Compound  Space group  System  Functional  Result
rhombohedral Ga<sub>2</sub>In<sub>3</sub>AsSb<sub>4</sub>  R3m  -0.5% biaxial strain in the (0001) plane  WC  D(E) averaged from about 0.2 eV below to about 0.2 eV above E<sub>F</sub> 0.038 states/eV per atom; energy difference ΔE with respect to the unstrained lattice 0.460 meV per atom; mean in-plane stress σ<sub>∥</sub> (positive = tensile) -0.495 GPa
monoclinic Bi<sub>8</sub>Ga<sub>3</sub>In<sub>5</sub>  C2/m  -  hybrid DFT (HSE06)  computed energy band gap 0.0 eV
tetragonal Cu<sub>4</sub>Cr  I4/m  -  DFT (PBEsol)  D(E) averaged from about 0.2 eV below to about 0.2 eV above E<sub>F</sub> 0.586 states/eV per atom; spin polarisation near the Fermi level 38.67 %; maximum local spin moment 2.888 Bohr magnetons
orthorhombic Si<sub>2</sub>CN<sub>4</sub>  Aea2  -  GFN1-xTB (tight binding)  computed energy band gap 3.8 eV
tetragonal InCuGeS<sub>4</sub>  I-4  -  PBEsol+D3  mean atomic volume 21 A^3/atom
orthorhombic VZrHf<sub>2</sub>N<sub>4</sub>  Pmmm  -  MS1  magnetic moment per atom 0.3 Bohr magnetons per atom
B<sub>2</sub>NP  -  ultrathin sheet  DFT (LDA)  VBM depth below vacuum 5.7 eV
orthorhombic NbHf<sub>3</sub>CN<sub>2</sub>  Imm2  +1% uniaxial strain along [001]  DFT (r2SCAN)  cell parameter a 4.428 Å; unit-cell parameter b 4.540 Å; c-axis length 9.195 Å; volumetric mass density 12.01 g/cm^3; ⟨d<sub>NN</sub>⟩ 2.206 Å; smallest first-neighbour distance of carbon 2.220 Å